Computed values

r2SCAN+rVV10 with HSE06 band edges predicts that Ta<sub>2</sub>O<sub>5</sub>(110) covered by cubic GaN(110) has a VBO (GaN − Ta<sub>2</sub>O<sub>5</sub>) of 1.30 eV and a CBO (GaN − Ta<sub>2</sub>O<sub>5</sub>) of -0.386 eV.
r2SCAN+rVV10 with HSE06 band edges predicts that NdAlO<sub>3</sub>(11-20) covered by Nb(110), fit 3 (remark: this method failed a lab check: a barrier's change between two metals on one substrate; 4f levels left out) has a barrier height Φ<sub>Bn</sub> of 1.49 eV and a barrier height Φ<sub>Bp</sub> of 4.18 eV.
r2SCAN+rVV10 with HSE06 band edges predicts that Au<sub>2</sub>O<sub>3</sub>(110) covered by SrTiO<sub>3</sub>(110), fit 2 has a VBO (SrTiO<sub>3</sub> − Au<sub>2</sub>O<sub>3</sub>) of 0.187 eV and a CBO (SrTiO<sub>3</sub> − Au<sub>2</sub>O<sub>3</sub>) of 1.02 eV.
r2SCAN+rVV10 gives TiTc(100) on SrCO<sub>3</sub>(001) (remark: this method failed a lab check: work of separation) a separation work of 0.835 J/m².
r2SCAN+rVV10 gives Pm-3m ThTe(110) on P63/mmc LiO(11-20) (remark: this method failed a lab check: work of separation) a separation work of 7.35 J/m².
r2SCAN+rVV10 gives Pd(111) on Al2O3(100) (β-gallia structure) an interlayer distance at the interface of 2.49 Å.
r2SCAN+rVV10 with HSE06 band edges predicts that Ge(110) covered by Sb<sub>2</sub>Se<sub>3</sub>(100) has a VBO (Sb<sub>2</sub>Se<sub>3</sub> − Ge) of -1.15 eV and a CBO (Sb<sub>2</sub>Se<sub>3</sub> − Ge) of -0.482 eV.
r2SCAN gives ErYAl2O6 (space group Pmc21) an enthalpy of formation of -3.66 eV/atom.
r2SCAN+rVV10 with HSE06 band edges gives TlSe(110) covered by K<sub>2</sub>PtS<sub>2</sub>(011) a VBO (K<sub>2</sub>PtS<sub>2</sub> − TlSe) of -0.0972 eV and a CBO (K<sub>2</sub>PtS<sub>2</sub> − TlSe) of 1.78 eV.
r2SCAN+rVV10 with HSE06 band edges predicts that NaInSe<sub>2</sub>(10-14) covered by NbSi<sub>2</sub>(10-10) (remark: this method failed a lab check: a barrier's change between two metals on one substrate) has a barrier height Φ<sub>Bn</sub> of 0.150 eV and a barrier height Φ<sub>Bp</sub> of 1.63 eV.
r2SCAN+rVV10 with HSE06 band edges gives Na<sub>2</sub>S(110) covered by Co<sub>2</sub>AlSi<sub>2</sub>(01-11), fit 4 (remark: this method failed a lab check: a barrier's change between two metals on one substrate) a barrier height Φ<sub>Bn</sub> of 0.687 eV and a barrier height Φ<sub>Bp</sub> of 2.90 eV.
r2SCAN+rVV10 with HSE06 band edges gives Mo<sub>x</sub>W<sub>1−x</sub>Te<sub>2</sub> (x = 0.5)/MoTe<sub>2</sub> bilayer a CBO (Mo<sub>0.5</sub>W<sub>0.5</sub>Te<sub>2</sub> − MoTe<sub>2</sub>) of 0.104 eV.
r2SCAN with hybrid band edges predicts that amorphous Sc2Ti2O7 on 4H-SiC (remark: a learned potential made the glass; this method failed a lab check: barrier for electrons) has an electron tunneling barrier of -0.204 eV.
r2SCAN+rVV10 predicts that cubic PbTiO<sub>3</sub>(100) on MgF<sub>2</sub>(110) has a separation work of 0.808 J/m², a shortest interatomic distance across the interface of 2.00 Å and an interface dipole barrier of -0.868 eV.
r2SCAN+rVV10 gives double-layer SnBi<sub>2</sub>Se<sub>4</sub> a normal stiffness per unit area of 35.6 GPa/nm, a shear stiffness K<sub>s</sub> of 17.4 GPa/nm and a z<sub>min</sub>(upper-layer nuclei) − z<sub>max</sub>(lower-layer nuclei) of 2.78 Å.
r2SCAN+rVV10 with HSE06 band edges gives Fm-3m Ag(110) on Fddd Ag2SO4(011), fit 2 (remark: this method failed a lab check: a barrier's change between two metals on one substrate) a barrier height Φ<sub>Bn</sub> of 1.54 eV and a barrier height Φ<sub>Bp</sub> of 1.63 eV.
r2SCAN+rVV10 predicts that Mn<sub>2</sub>Au(001) on IrO<sub>2</sub>(110) has a separation work of 4.05 J/m², a shortest interatomic distance across the interface of 2.02 Å and a Φ(Mn<sub>2</sub>Au) − Φ(IrO<sub>2</sub>) of -2.24 eV.
r2SCAN with HSE06 band edges predicts that PdPt in contact with ZrO<sub>2</sub> (remark: a learned potential made the glass; doubtful) has a barrier height Φ<sub>Bp</sub> of 2.91 eV.
r2SCAN+rVV10 gives Im-3m Na(111) on Fddd TiGe2(010) a separation work of 1.13 J/m², a shortest interatomic distance across the interface of 2.81 Å and a Φ(Na) − Φ(TiGe<sub>2</sub>) of -2.04 eV.
r2SCAN+rVV10 gives Fddd Sc2Te3(001) on Ibam SiSe2(010) a separation work of 0.209 J/m², a shortest interatomic distance across the interface of 2.92 Å and an interface dipole barrier of 0.564 eV.
r2SCAN+rVV10 predicts that Ag(110) on KDyS<sub>2</sub>(10-14) has a shortest interatomic distance across the interface of 2.58 Å and an interface dipole barrier of 1.26 eV.
r2SCAN+rVV10 predicts that TiN(100) on K<sub>2</sub>Se<sub>3</sub>(010) has a shortest interatomic distance across the interface of 2.64 Å and an interface dipole barrier of -1.19 eV.
r2SCAN+rVV10 predicts that TbHg(110) on CaMg<sub>2</sub>As<sub>2</sub>(0001) (remark: this method failed a lab check: work of separation) has a separation work of 1.29 J/m².
HSE06 predicts that gallium aluminum phosphide (GaAlP<sub>2</sub>) (space group P-4m2, tetragonal) has an electron Fermi-surface complexity factor calculated with the HSE06 hybrid functional of 3.5, an effective mass m* of electrons along the axis of smallest mass from the HSE06 hybrid functional of 0.34 m_e, a HSE06 conduction-band effective mass in the heavy-mass direction of 0.54 m_e, a HSE06 minimum direct CB1–CB2 splitting near the CBM of 0.01 eV, an assured HSE06 conduction-band complexity factor of 2.7 and an assured conduction-band density of states effective mass at the HSE06 level of 0.70 m_e.
r2SCAN+rVV10 gives P63/mmc Mg(0001) on P212121 BaSiO3(001) a shortest interatomic distance across the interface of 2.00 Å and an interface dipole barrier of 2.21 eV.
r2SCAN+rVV10 with HSE06 band edges predicts that Ca<sub>3</sub>BiN(100) covered by Ti(0001), fit 2 (remark: this method failed a lab check: a barrier's change between two metals on one substrate) has a barrier height Φ<sub>Bn</sub> of 0.302 eV.
r2SCAN with HSE06 band edges gives InAlP<sub>2</sub>(110) with an Yb<sub>3</sub>Si<sub>5</sub> overlayer (remark: this method failed a lab check: a barrier's change between two contacts on one III–V crystal; this method failed a lab check: a barrier's change between two nitrides or other such compounds on Si or Ge) a barrier height Φ<sub>Bn</sub> of 0.981 eV and a barrier height Φ<sub>Bp</sub> of 1.25 eV.
r2SCAN+rVV10 gives Ga<sub>2</sub>AsP(100) [zincblende (110)] on CaS(100) a separation work of 0.360 J/m², a shortest interatomic distance across the interface of 2.49 Å and an interface dipole barrier of 1.16 eV.
r2SCAN+rVV10 with HSE06 band edges predicts that cubic CdS(110) covered by cubic La<sub>2</sub>O<sub>3</sub>(110) has a VBO (La<sub>2</sub>O<sub>3</sub> − CdS) of -0.929 eV and a CBO (La<sub>2</sub>O<sub>3</sub> − CdS) of 1.87 eV.
r2SCAN+rVV10 predicts that Fm-3m HoS(100) on Pnnm CrB4(101) has a separation work of 2.37 J/m², a shortest interatomic distance across the interface of 2.63 Å and a Φ(HoS) − Φ(CrB<sub>4</sub>) of -2.94 eV.
r2SCAN+rVV10 predicts that P3221 SiO2(10-11) on Immm Li2PdO2(001), fit 2 has a separation work of 1.34 J/m², a shortest interatomic distance across the interface of 1.62 Å and an interface dipole barrier of 1.99 eV.
r2SCAN predicts that rock-salt LaO (space group Fm-3m, cubic) has a density ρ of 7.54 g/cm³, an energy relative to competing phases of 13 meV atom⁻¹, an energy of cohesion of 6.44 eV/atom and an electronic density of states at the Fermi level N(E<sub>F</sub>) of 0.52 per eV per atom.